rhombohedral CaIn2PbI6 [R3] by r2SCAN meta-GGA → mass density 4.553 g/cc, average nearest-neighbour interatomic distance 3.215 Å, lattice constant a 8.503 Å, c lattice constant 21.64 Å, mean bond length at the I site for 4-fold coordination 3.350 Å
monoclinic SrN3I [P21/m] by r2SCAN meta-GGA (remark: without LO-TO splitting) → highest-frequency Γ mode without LO–TO splitting 2138 1/cm
hexagonal hafnium disulfide (HfS2) [P63mc] by r2SCAN+D3(BJ)-ATM → computed Eg 1.48 eV [lab value: HfS2 (P-3m1): band gap = 1.96 eV]
orthorhombic TaNb2 [Cmcm] by DFT (PBEsol) → lowest zone-center optical phonon frequency (negative if imaginary) 96.75 1/cm